Computed values

Calculations on MoSe3 (P21/c) with DFT (r2SCAN) (remark: without LO-TO splitting) yield a top optical phonon of 280 cm⁻¹.
With PET-MAD-S 1.6 (machine-learned potential), we obtain for trigonal RaInO6I (P312) a bulk modulus of 81 GPa.